Simulation summary

| compound | symmetry | functional | net magnetic moment μ [Bohr magnetons per atom] |
|---|---|---|---|
| EuIr₄In₂Ge₄ (europium iridium indium germanide) | I-42m | r2SCAN | 0.00 |
| La₂GaTe (lanthanum gallium telluride) | Cmcm | r²SCAN+rVV10 | 0.00 |
| MgFe₂I₈ (magnesium iron iodide) | C2/m | r²SCAN+U+rVV10 | 0.00 |
| Ag2Cr3NbS8 | P1 | r2SCAN | 0.00 |
| AgAuF₇ (silver gold fluoride) | Pnma | r2SCAN | 0.00 |
| Hf3RuAl3Si2 | P-62m | r2SCAN | 0.03 |
| Fe4Ir2GaGe | P-4m2 | r2SCAN | 1.40 |
| BaPd₃Rh₄O₁₂ (barium palladium rhodium oxide) | Im-3 | r2SCAN | 0.11 |
| Rb₂MnCrS₄ (rubidium manganese chromium sulfide) | Fddd | r²SCAN+rVV10 | 0.00 |
| Ba₂IrN₂ (barium iridium nitride) | I4/mmm | r2SCAN | 0.13 |
| lithium hexafluorovanadate(III) | C2/c | r²SCAN+U | 0.20 |
| RuOBrCl | Imm2 | r²SCAN+rVV10 | 0.00 |
| Pu₂I₅ (plutonium iodide) | C2/c | r²SCAN+U | 1.57 |
| Y₁₄Ge₄O₂₉F₅ | P1 | r2SCAN | 0.10 |
| CsZnCrSe₃ (cesium zinc chromium selenide) | P2₁/m | r²SCAN+rVV10 | 0.50 |
| CsOs(PO4)2 | P-3 | r2SCAN | 0.00 |